Simulation summary

Ta2Pt3S8 (Pbam) / r²SCAN+rVV10 / formation enthalpy -0.86 eV/atom
In2ZrSe3 (P21/m) / r²SCAN / formation enthalpy -0.98 eV/atom
alpha-VIr (Cmmm) / GGA-PBEsol / formation enthalpy -0.53 eV/atom
LuZnGaO4 (P2/m) / r²SCAN / formation enthalpy -2.58 eV/atom
Cu2CdGeSe3S (Cm) / r²SCAN / formation enthalpy -0.44 eV/atom
Al2GeSe (I-42d) / r²SCAN / formation enthalpy -0.44 eV/atom
Bi4As3Se (Pm) / r²SCAN+rVV10 / formation enthalpy -0.07 eV/atom
Sr2Zn5Si3 (P4mm) / r²SCAN / formation enthalpy -0.36 eV/atom
HfPd15Sn4 (P4/mmm) / r²SCAN+rVV10 / formation enthalpy -0.61 eV/atom
SnTe5 (P2/m) / HSE / formation enthalpy -0.01 eV/atom
CuRh2Se4 (Fd-3m) / r²SCAN+rVV10 / formation enthalpy -0.48 eV/atom
Sr3AlAs3 (Cmce) / r²SCAN+rVV10 / formation enthalpy -1.28 eV/atom